| Crystal | Case | Theory | Remark | Isotropic component of the ⁹¹Zr hyperfine tensor [MHz] |
|---|---|---|---|---|
| m-zirconia | titanium incorporated on the zirconium sublattice, charge +1, spin 1/2, about C1 symmetry, nucleus: Zr with 7 O at 2.04 to 2.26 Å, 2.26 Å from the atom with the most spin | DD-PBE0 on HSE06 geometries | hardly checked against measurements for such a metal; a lower, rearranged state exists; the isotropic part is numerically unsure by about 3 MHz; the isotropic part lacks core polarization | 7.93 |